DFT results

Q: What does r2SCAN+rVV10 give for a polar orthorhombic Hf0.5Zr0.5O2(001) thin film (space group Pca2_1) with iridium (001) top and bottom electrodes shorted together (ferroelectric: ordered alloy, 8 cation layers, single domain, electrodes: FCC Ir strained to the ferroelectric, interfaces: abrupt, polarization reference: cubic fluorite) (remark: this method missed its lab check; the electrode is strained by up to 7.4%; an electrode reconstructed; includes any change in the interface's bonding)?
A: The change in the electron barrier on polarization switching (pointing away from the electrode minus toward it) is -0.83 eV and the effective screening length is -0.057 Å.